Calculated properties

1. trigonal ordered In0.5Al0.5P0.5Sb0.5 (P3m1): r2SCAN meta-GGA N(E) within ~0.2 eV of EF 0.021 states/eV per atom
2. orthorhombic C3Ge (Imm2): DFT (PBEsol) N(E) within ~0.2 eV of EF 0.014 states/eV per atom